Calculated properties

r2SCAN meta-GGA run on Mn2Fe6O11 [P1], transition: Curie finished: magnetic energy difference E_disordered − E_ordered = 145 meV per spin, proportion of spin magnitude preserved under magnetic disorder = 101 %, pressure change ΔP induced by magnetic disorder = 2.2 GPa
r2SCAN meta-GGA run on Mn ferrite [R3m], transition: Curie finished: magnetic energy difference E_disordered − E_ordered = 162 meV per spin, proportion of spin magnitude preserved under magnetic disorder = 101 %, pressure change ΔP induced by magnetic disorder = 2.2 GPa
GGA-PBE run on Fe6ZnInH2 [Fm-3m], transition: Curie finished: magnetic energy difference E_disordered − E_ordered = 189 meV per spin, proportion of spin magnitude preserved under magnetic disorder = 93 %, pressure change ΔP induced by magnetic disorder = 0.2 GPa
GGA-PBE run on MgMnGe [P4/nmm], transition: Néel finished: magnetic energy difference E_disordered − E_ordered = 65 meV per spin, proportion of spin magnitude preserved under magnetic disorder = 95 %, pressure change ΔP induced by magnetic disorder = -0.9 GPa